First-principles data

| formula | space group | method | E_form [eV atom⁻¹] |
|---|---|---|---|
| monoclinic Al2GaInSe6 | Pm | MACE-MPA-0 (machine-learned potential) | -0.7 |
| trigonal GeHfCSn | P3m1 | DFT (PBE) | 0.4 |